Formula  System  Theory  Remark  ΔG at 25 °C [kJ mol⁻¹]
process H₂O₂ + Si(OH)₃(OGe(OH)₃) → Si(OH)₃(OOH) + Ge(OH)₄ in the aqueous phase  un-ionized molecules at 1 M in pure water, without explicit solvation  r2SCAN-D4/SMD//B3LYP-D4  checked against only a few measurements  16.4